short-circuited CoAl(001)/wz-Al0.67Sc0.33N(0001)/CoAl(001) heterostructure with each electrode terminated by its Co plane, 8 cation planes thick, ordered alloy with zigzag chains of the rarer cation, CsCl-type CoAl strained to fit the film, abrupt single-domain model, at the interface that the polarization points toward; r2SCAN+rVV10 (remark: not checked against measurements); distance from the film's outermost cations to the electrode's first plane 1.71 Å; buckling of the electrode's first plane 0.28 Å; Bader charge of the nearer half of the electrode -3.96 e/nm²; mean Bader charge of the film's outermost N -2.16 e; greatest height of the film's N beyond its outermost cations -0.34 Å
Si–H oxidation in Si(SiH3)(OH)2–H (Si cluster model) by CH3CO3H(aq), microsolvated by 3 additional H2O, c(etchant) = 1 mol/L, oxidation in multiple steps; PBE0-D3(BJ)/SMD//B3LYP-D4 (remark: this method missed its lab check; the change with temperature is unreliable); log10 of the Eyring rate per bond in s⁻¹ (80 °C, 1 mol/L of etchant) -1.2
gas-phase dissociation RhCp(NH3) → RhCp + NH3; PBE0-D3(BJ)//ωB97X-D3(BJ) (remark: not checked against measurements); bond dissociation energy at 0 K 1.05 eV
CN adsorbate layer on Si-terminated IrSi(011), indexed with b < a < c, slab cell with a surface area of 1.57 nm²; rev-vdW-DF2 (remark: the surface itself rearranges); work function (7.6 per nm²) 7.31 eV; mean Bader charge per adsorbate (7.6 per nm²) -0.81 e; work function (8.3 per nm²) 7.57 eV; mean Bader charge per adsorbate (8.3 per nm²) -0.77 e; work function (11.4 per nm²) 9.08 eV; mean Bader charge per adsorbate (11.4 per nm²) -0.60 e
Ga dangling bond with two As and one O back-bond near the Al2O3/Ga-terminated GaAs(001) interface, 0.8 Å into the GaAs from interface 1, the upper cation-terminated (001) face of GaAs against Al2O3, total charge 0, reaction: Ga-H + H′2 → Ga-H′ + HH′; r2SCAN meta-GGA (remark: one path at one site in one model; the start was held apart, and is no minimum; a doubtful saddle; no saddle lies above both ends; only H's modes are counted; not checked against measurements); zero-point correction to the forward barrier (with hydrogen) 0.000 eV; zero-point correction to the forward barrier (with deuterium) 0.000 eV; zero-point correction to the reverse barrier (with hydrogen) -0.014 eV; zero-point correction to the reverse barrier (with deuterium) -0.010 eV; zero-point correction to the reaction energy (with hydrogen) 0.014 eV; zero-point correction to the reaction energy (with deuterium) 0.010 eV
neutral Be atom interacting with a neutral Sc atom in vacuum, lowest electronic state found, relative to the separated-atom limit; scalar-relativistic MP2 (remark: not checked against measurements); interaction energy (0.07 Å apart) 10724.4 eV; interaction energy (0.1 Å apart) 6351.8 eV; interaction energy (0.125 Å apart) 4478.9 eV; interaction energy (0.15 Å apart) 3326.4 eV; interaction energy (0.2 Å apart) 2012.3 eV; interaction energy (0.25 Å apart) 1295.2 eV
single Co adatom on Ru(0001) with Si in a quarter of its top layer; transition-state theory on PBEsol (remark: not checked against measurements; the added element's arrangement is assumed; the prefactor is assumed, and may be tenfold off); rate per path of exchange with a surface atom (25 °C) 300 s⁻¹; rate per path of exchange with a surface atom (100 °C) 34000 s⁻¹; rate per path of exchange with a surface atom (250 °C) 7.5e+06 s⁻¹; rate per path of exchange with a surface atom (400 °C) 1.5e+08 s⁻¹
hydrogen-passivated Si(100)-2×1 surface with one hydrogen atom on each dimer atom, etch step (*Si)2(*SiH)SiF + HF(g) → (*Si)(*SiH)SiF2 + *SiH (HF breaking the Si-Si back bond; doped with As; As in place of a subsurface Si, two bonds from the site), A_cell = 1.18 nm²; rev-vdW-DF2//r2SCAN+rVV10 (remark: not checked against measurements; a state is metallic, and so sensitive to the k-mesh); adsorption energy before reaction (negative if bound) -0.36 eV; reaction energy (from the separated reactants to the product, at the best site found) -0.68 eV
gaseous CF3OH⁻, doublet, in loosely held pieces, anion of: trifluoromethanol; ωB97X-D3(BJ); shortest C-F distance 1.418 Å; C-O distance 1.249 Å; O-H distance 1.475 Å
Cu (space group Fm-3m), B-F pair (interstitial B and F on Cu's site), 108-site supercell, 1.42 Å apart, sharing no host neighbours, B beside 4 Cu; r2SCAN meta-GGA; change in the relaxation volume on pairing -2.9 Å³; largest displacement of a host atom 0.14 Å; Bader charge of B 0.50 e; shortest B-Cu distance 2.04 Å; Bader charge of F -0.92 e; shortest F-Cu distance 2.33 Å
the gas-phase dissociative electron attachment e⁻ + SeO → Se⁻ + O; B2GP-PLYP-D3(BJ)//ωB97X-D3(BJ) (remark: not checked against measurements); thermochemical threshold energy at 0 K 2.41 eV
amorphous HfO2 film surface with an areal OH density of 6.7/nm², reaction C3H9OSi* + H* → C3H10OSi at a full inhibitor layer of hexamethyldisilazane (bound by SiMe3(NHSiMe3) + H* → SiC3H9* + SiC3H11N; 2.5 per nm²), in-plane cell area 1.19 nm²; transition-state theory on HSE06-D3(BJ)//r2SCAN+rVV10 (remark: r2SCAN+rVV10 missed its lab check on layers' densities and losses; one patch of a glass that a learned potential made); log10 of the net rate per site in s⁻¹, ignoring competing reactions (150 °C) -8.2; log10 of the net rate per site in s⁻¹, ignoring competing reactions (250 °C) -3.2; log10 of the net rate per site in s⁻¹, ignoring competing reactions (350 °C) 0.2; log10 of the net rate per site in s⁻¹, ignoring competing reactions (450 °C) 2.6
one F atom replacing one O atom in a-Ga2O3, O site, originally CN = 3 with r(O–Ga) = 1.83, 1.91, 1.92 Å, EC − EF = 0, w.r.t. ½F2 and ½O2; r2SCAN meta-GGA (remark: a learned potential made the glass; not checked against measurements; one site in one model); formation energy (charge +1) 0.44 eV
Dy2O3 (space group Ia-3, No. 206), Sb_Dy center, substitutional site 8a, coordination number 6 with O ligands, mean bond length at the site 2.28 Å; HSE06 hybrid DFT; highest stable charge 2 e; lowest stable charge -2 e
CHC adlayer on the Si-terminated MoSi2(112) surface (tetragonal phase), slab cell with a surface area of 1.24 nm²; rev-vdW-DF2 (remark: the surface itself rearranges); work function (0.8 per nm²) 4.55 eV; mean Bader charge per adsorbate (0.8 per nm²) -2.28 e; work function (2.4 per nm²) 4.55 eV; mean Bader charge per adsorbate (2.4 per nm²) -2.31 e; work function (4.8 per nm²) 4.52 eV; mean Bader charge per adsorbate (4.8 per nm²) -2.29 e
4H-SiC, N_i-N_C pair, 4H polytype, charge +1, spin 1/2, on the quasi-cubic site of C, about Cs symmetry, nucleus: Si with 1 N at 1.72 Å and 3 C at 1.84 to 1.90 Å, 2.51 Å from the atom with the most spin; r2SCAN on HSE06 geometries (remark: the isotropic part lacks core polarization); isotropic ²⁹Si hyperfine coupling a -74.4 MHz; axial ²⁹Si hyperfine coupling b (A∥ = a + 2b) -4.53 MHz
MoC (space group P-6m2, No. 187), [0001](01-10) slip; LDA on r2SCAN geometries (remark: not checked against measurements); unstable stacking fault energy (relaxed only along the normal) 2557 mJ/m²
a-InGaZnO (In:Ga:Zn = 2:1:1), O atom (bonded to 2 In and 2 Ga; 3.01 Å from the defect) at an O vacancy (charge 0; the missing O was bonded to 2 In and 2 Zn; nearest metals In at 1.3 Å, In at 1.8 Å, Zn at 2.3 Å, Zn at 2.7 Å and Ga at 3.5 Å); HSE06 on r2SCAN geometries (remark: such values missed their lab check; a learned potential made the glass; includes a lasting rearrangement of the glass; the sign means little, as η is near 1); quadrupole coupling C_Q of ¹⁷O 2.53 MHz
loss of H⁺ from [InCl(H2O)5]²⁺ to form [InCl(OH)(H2O)4]⁺ in aqueous solution; r2SCAN-D4/SMD//B3LYP-D4 with 12 explicit outer waters (remark: the same calculation in ωB97M-V/SMD missed its lab check; the method's mean absolute error on like measurements is 2.6 log units); pKa at 25 °C 1.6
H-passivated Si0.5Ge0.5(100)-2×1 surface with one H atom per dimer atom, band of the rock of CH3 bonded to Si (mixed with the antisymmetric Si-C stretch of CH3 bonded to Si; the 3rd highest in wavenumber of 3 such; 3 modes per cell) at the reacting site after the step Si-H* + SiMe3(NMe2) → Si-SiMe3* + HNMe2, 1.2 nm² per periodic cell; DFT (PBEsol) (remark: not checked against measurements; one random arrangement of the alloy; the product may have lower forms; rough, from few k-points); infrared intensity (per cell, summed over both in-plane directions) 17 km/mol
a-InGaZnO (In:Ga:Zn = 1:3:6), Zn atom (bonded to 4 O; 3.79 Å from the defect) at an O vacancy holding one H (charge +1; as H on metal; the missing O was bonded to 1 In, 2 Ga and 1 Zn; nearest metals Ga at 1.8 Å, Zn at 1.9 Å, In at 2.6 Å, Ga at 2.9 Å and Ga at 3.3 Å); HSE06 on r2SCAN geometries (remark: such values missed their lab check; a learned potential made the glass; includes a lasting rearrangement of the glass); quadrupole coupling C_Q of ⁶⁷Zn 19.5 MHz
gas-phase dissociation NEtMe2⁺ → CH2NMe2⁺ + CH3, parent molecule: ethyldimethylamine; ωB97M-V//ωB97X-D3(BJ) (remark: not checked against measurements); dissociation energy at 0 K 1.31 eV
rutile MgF2, Sb_Mg center; HSE06 hybrid DFT; distance from the Sb atom to its nearest neighbour, F (charge +3) 1.88 Å; displacement of the Sb atom from the lattice site (charge +3) 0.01 Å; distance from the Sb atom to its nearest neighbour, F (charge +2) 2.02 Å; displacement of the Sb atom from the lattice site (charge +2) 0.01 Å; distance from the Sb atom to its nearest neighbour, F (charge +1) 2.14 Å; displacement of the Sb atom from the lattice site (charge +1) 0.14 Å
TS of the ligand exchange IrF6(g) + Al(C2H5)3(g) → Ir(C2H5)F5(g) + Al(C2H5)2F(g), quartet path, step 2 of 2; ωB97X-D3(BJ); magnitude of the imaginary frequency 201 cm-1; F-Al distance (additional bond between the two reactants) 1.87 Å; F-Al Mayer bond order (additional bond between the two reactants) 0.50; total Hirshfeld charge on the first reactant's atoms -0.24 e; net spin population on the first reactant's atoms 2.27
perovskite SrTiO3 with 4 Sn for Ti in 8 formula units, one quasi-random cell, stress-free, space group Cc; r2SCAN+rVV10 (remark: not checked against measurements); mean bond length of Sr 2.725 Å; shortest bond of Sr 2.477 Å; effective coordination number of Sr 10.1; largest displacement of Sr from its ideal site 0.13 Å; mean bond length of Ti 1.954 Å; shortest bond of Ti 1.869 Å
wurtzite ZnO (space group P63mc, No. 186), C_O center, charge -1, Cs symmetry, local vibrational mode: the 2nd highest of 3, mainly a stretch of Zn-C; HSE06 at r2SCAN's lattice (remark: its lab check passed, but had no case like this; may lie within the host's longitudinal optical band); harmonic wavenumber 608 cm-1
monoclinic ZrO2 (space group P21/c, No. 14), Re_Zr center, total magnetic moment 0 μB for q = -3 and 1 μB for q = -4, metastable configuration at q = -3; r2SCAN meta-GGA (remark: one charge is never the lowest (negative U); a lower electronic state was found); mass-weighted displacement ΔQ between the charge states (-3/-4) 2.40 amu^½ Å; largest displacement of an atom between the charge states (-3/-4) 0.17 Å
C interstitial at the (-5 -3 4)/(-3 2 1) asymmetric GB (31°) of θ-CuAl2, MLIP stability rank 2/95 (rank 1 most stable), solute coverage 0.91 atoms/nm²; LAK + Landauer transport (remark: the same calculation in r2SCAN missed its lab check on pure metals' clean boundaries); specific resistance added to the clean boundary's 0.069 fΩ m²; specific resistance 1.10 fΩ m²; mean electron reflection probability (incident from the (-5 -3 4) grain) 51.4 %; mean electron reflection probability (incident from the (-3 2 1) grain) 49.9 %; Landauer conductance per area 0.4588 ×10¹⁵ S/m²
Ni3Al (space group Pm-3m, No. 221), O_i center, ground-state configuration, O adjacent to 4 Ni and 2 Al; r2SCAN meta-GGA (remark: run without spin, though r2SCAN would give the crystal moments); vibrational energy ħω of O in the fixed host (lowest of three modes) 48 meV; vibrational energy ħω of O in the fixed host (middle of three modes) 58 meV; vibrational energy ħω of O in the fixed host (highest of three modes) 58 meV
Re2Al (space group I4/mmm, No. 139), V_Re–V_Al complex; RPBE (remark: the same calculation in r2SCAN missed its lab check on diffusion in compounds); effective formation energy (stoichiometric crystal at 300 °C) 4.97 eV
Ni impurity at the Sigma 3 (111) symmetric tilt boundary about [1-10] in bcc Mo, ground-state solute position, one solute per 0.69 nm² of boundary; r2SCAN meta-GGA; shortest Ni-Mo distance from the solute 2.40 Å; Bader charge of the Ni solute -0.77 e; Voronoi volume of the Ni solute 14.2 Å³
low-density a-InGaZnO4 (ρ = 4.75 g/cm³), Ga atom (bonded to 4 O; 3.56 Å from the defect) at interstitial H (charge -1; as a hydroxyl; nearest metals Zn at 2.5 Å, Zn at 2.5 Å, Zn at 3.2 Å, Ga at 3.6 Å and In at 3.6 Å); r2SCAN meta-GGA (remark: such values missed their lab check; a learned potential made the glass; metals trap two of the electrons, and in HSE06 such forms are almost never as stable as charge +1; the sign means little, as η is near 1); quadrupole coupling C_Q of ⁷¹Ga -13.6 MHz; field-gradient asymmetry η 0.98